Task: estimate the r2SCAN+rVV10 result for Lu2Pd(001) surface [I4/mmm].
Answer: specific surface energy 1.07 J/m^2

Task: estimate the DFT-r2SCAN result for the (111) surface of W4B3 [C2/m].
Answer: specific surface energy 2.50 J/m^2